Computed values

## reaction Hf(CH3O)(MeCp)2* → Hf(MeCp)2* + CH3O* on Hf/N-terminated HfN(100)
rev-vdW-DF2 results
Hf-O distance in the transition state (breaking bond): 3.56 Å
magnitude of the transition state's imaginary frequency (rigid slab): 106 cm-1
net Bader charge on the adsorbate in the transition state: -0.80 e
zero-point correction to the forward barrier: -0.06 eV

## isolated Li adatom on an unsupported 1T-HfS2 monolayer
r²SCAN+rVV10 with spin–orbit coupling results
remark: a shallow level, mostly set by the cell's size; depends on the cell's size; such values missed their lab check
transition level above valence band (+1/0): 1.34 eV
transition level below conduction band (+1/0): 0.22 eV
transition level relative to the vacuum level (+1/0): -5.30 eV

## HfO2(001) (monoclinic, fluorinated, bridging F: 7.6 nm⁻²), surface Hf atom (bonded to 4 O, 2 F and H, and to B of the adsorbate; 1.0 Å below the adsorbate-free surface's top heavy atom) beside reacted B2H6 (rearranged), θ = 0.95 nm⁻²
HSE06 ΔSCF on r²SCAN+rVV10 geometries results
remark: its lab check passed, but had no case like this; one of several forms of this termination; the surface is metastable, as it has a lower form; other products may be lower; less sure for a transition metal in a compound
core-level Hf 4f7/2 binding-energy shift (relative to the substrate's own line): 0.54 eV

## amorphous In-Ga-Zn oxide (In:Ga:Zn = 2:1:3), O atom (bonded to 1 In, 1 Ga and 2 Zn; 3.07 Å from the defect) at an O vacancy (charge +2; the missing O was bonded to 2 In and 1 Zn; nearest metals In at 2.3 Å, In at 2.5 Å, Zn at 2.8 Å, Ga at 2.9 Å and Ga at 3.0 Å)
LAK on r²SCAN geometries results
remark: such values missed their lab check; a learned potential made the glass
quadrupole coupling C_Q of ¹⁷O: 3.18 MHz

## beta-Si3N4 [P6_3/m], silver replacing silicon (AgSi), charge q = -1, electron spin 1, symmetry ≈ Cs
HSE06 results
net spin on all the Ag atoms: 0.63 electrons
net spin on all the N atoms: 1.31 electrons
net spin on all the Si atoms: 0.06 electrons

## aqueous oxidation of the Si-Si bond of SiH-Si at a corner of a ten-atom cage cut from silicon and capped with H, as on a (111) face (a cluster model of silicon) by H2O2 with F⁻, 3 additional explicit water molecules, 1 M preassociated etchant, stepwise oxidation
LC-ωPBE-D3(BJ)/SMD//B3LYP-D4 results
remark: this method missed its lab check
Gibbs energy of the reactant complex relative to the separated reactants (25 °C): 27.3 kJ/mol
Gibbs energy of the first transition state relative to the separated reactants (Si-O forms and 2 H transfers, 25 °C): 84.6 kJ/mol
Gibbs energy of the intermediate relative to the separated reactants (with the bond whole, 25 °C): 84.9 kJ/mol
Gibbs energy of the second transition state relative to the separated reactants (Si-O forms, Si-Si breaks, O-O breaks and 4 H transfers, 25 °C): 130.9 kJ/mol
Gibbs energy of the product complex relative to the separated reactants (25 °C): -423.3 kJ/mol

## wurtzite AlN, magnesium-titanium pair (MgAl–TiAl), defect charge of 0
r²SCAN results
Bader charge of N (one atom 1.2 Å from the defect's centre): -2.04 e
Bader charge of N (one atom 2.0 Å from the defect's centre): -2.15 e
Bader charge of N (mean over 2 atoms 2.6 Å from the defect's centre): -2.37 e
Bader charge of Al (one atom 2.7 Å from the defect's centre): 2.40 e
Bader charge of N (mean over 2 atoms 3.0 Å from the defect's centre): -2.15 e
Bader charge of N (one atom 3.4 Å from the defect's centre): -2.37 e

## amorphous In-Ga-Zn oxide (In:Ga:Zn = 1:4:1), O atom (neighbours Ga at 1.80 Å (which has 4 O), Ga at 1.81 Å (4 O), Ga at 2.03 Å (6 O)), defect-free, quenched sample 6, 1 eV broadening, energy scale calibrated to ZnO's measured peak
r²SCAN with half a core hole results
remark: such values missed their lab check; a learned potential made the glass
onset of the O K-edge absorption (where the cross-section reaches 0.25 Mb): 532.95 eV
centroid of the O K-edge absorption (over 528 to 548 eV): 539.38 eV
peak energy of the O K-edge absorption (1st of 3 peaks): 535.6 eV
peak energy of the O K-edge absorption (2nd of 3 peaks): 538.3 eV
peak energy of the O K-edge absorption (3rd of 3 peaks): 545.6 eV

## cubic SrTiO3 [Pm-3m], As on O's site, with the pure elements as reservoirs
HSE06 results
remark: an unsure finite-size correction; not checked against measurements
formation energy with Fermi level at valence band top (charge +7): -5.47 eV

## TiSi2 [Fddd], Ir migration by the vacancy mechanism, starting from Ir on Si's site and a vacancy of Si, whose lowest pair has Ir moved to Ti's site, axes a < b < c, rich limits set by the pure elements or spontaneous vacancies, ignoring other compounds
optB86b-vdW on r²SCAN geometries results
remark: the same calculation in r2SCAN missed its lab check; diffusion in real samples may be far faster
activation energy of diffusion with equilibrium vacancies (Ti-rich): 1.83 eV
activation energy of diffusion with equilibrium vacancies (Si-rich): 2.65 eV

## Rh(C2H4)2(acac) adsorbed on Rh(211) precovered with 4.5 Si per nm², 1.78 nm² cell, acac: acetylacetonate
RPBE//rev-vdW-DF2 results
remark: the same calculation in rev-vdW-DF2 missed its lab check on clean surfaces
adsorption energy (negative if bound): 0.09 eV

## the aqueous cleavage of the Si-H bond of Si(GeH3)3-H (a cluster model of SiGe) by F⁻ with NH4⁺, 3 further explicit waters, etchant at 1 mol/L, its parts already together, associative path
ωB97M-V/SMD//B3LYP-D4 results
remark: this method missed its lab check
Gibbs energy of the reactant complex relative to the separated reactants (25 °C): 25.7 kJ/mol
Gibbs energy of the first transition state relative to the separated reactants (Si-F forms, 25 °C): 73.4 kJ/mol
Gibbs energy of the intermediate relative to the separated reactants (adduct, 25 °C): 55.0 kJ/mol
Gibbs energy of the second transition state relative to the separated reactants (Si-H breaks and H transfer, 25 °C): 105.3 kJ/mol
Gibbs energy of the product complex relative to the separated reactants (25 °C): -1.7 kJ/mol